{"formula": "2H-tungsten ditelluride", "sg": "P63/mmc, hexagonal", "case": "neutral Te-site vacancy (VTe), under tellurium-rich conditions", "xc": "r2SCAN+rVV10", "unrelaxed E_form [eV]": 3.32, "Δμ_tot [Bohr magnetons]": 0.0}
{"formula": "La3CuO6", "sg": "P2/m, monoclinic", "case": "(001) facet, terminated by a half-occupied layer of LaO2, with La beneath", "xc": "r2SCAN meta-GGA", "γ_surf [J/m²]": 0.99}